DFT results

Formula & Symmetry & Case & experiment & Functional & Result \\
\hline
scheelite-type potassium tetraoxoruthenate(VII) & - & - & a = 5.61, c = 12.99 Å (scheelite), density = 3.32 g/cm³ & DFT-r2SCAN & a 5.636 Å; length of lattice vector c 12.65 Å; mass density 3.373 g/cm³; nearest-neighbor distance averaged over all atoms 1.902 Å; shortest nearest-neighbor distance 1.725 Å \\
K2NaBi & P63/mmc & neutral K vacancy, 32-atom cell & - & mBEEF & calculated largest eigenvalue gap in the neighborhood of the Fermi level 0.292 eV; calculated occupied-unoccupied gap 0.000 eV \\
SrPdTe & I41md & (110) surface, 14.1 Å film & - & PET-OMAD-S (machine-learned potential) & surface energy per unit area 0.57 J/m² \\
Sc6ZnSe5 & C2/m & (010) surface, 17.2 Å film & - & DFT-HSE06 & calculated energy band gap 0.00 eV \\
SrCaTe4 & P4/nbm & (100) surface, 10.3 Å film & - & DFT (LDA) & electron affinity χ 4.12 eV \\
monoclinic Cd$_{4}$Zn$_{6}$Se$_{3}$STe$_{6}$ & No. 8 & - & - & DFT-PBEsol & formation energy per atom -0.44 eV/atom \\
trigonal Zr$_{2}$CuZn$_{6}$ & No. 164 & (10$\bar{1}$0) surface, d$_{slab}$ = 9.3 Å & - & DFT-HSE06 & WF 3.79 eV \\
Si2CGe & Pmm2 & - & - & DFT-HSE06 & density of states within about 0.4 eV of the Fermi energy 0.053 states/eV per atom \\